DFT results

1. Ag<sub>4</sub>InS<sub>8</sub>Y<sub>3</sub> (C2/m, #12): MACE-MPA-0 (machine-learned potential) lowest zone-center optical phonon frequency (negative if imaginary) 21.39 cm-1
2. CaScPt2Ga2 (P-3m1): DFT-PBEsol density of states within about 0.2 eV of the Fermi energy 0.571 states/eV per atom, G<sub>VRH</sub> 33.12 GPa, isotropic Young's modulus in the Voigt–Reuss–Hill (VRH) scheme 87.97 GPa, elastic stiffness constant C<sub>11</sub> 189.3 GPa, elastic stiffness constant C<sub>12</sub> 111.5 GPa, elastic stiffness constant C<sub>13</sub> 52.91 GPa
3. orthorhombic CuGeO3 (Pmma), -1.5% uniaxial strain along [010], other dimensions held: TASK (remark: not the ground state) maximum atom-resolved spin moment 0.704 Bohr magnetons
4. InGa2AlAs4 (Amm2), -3% uniaxial strain along [100]: DFT-PBEsol calculated lowest direct bandgap 0.200 eV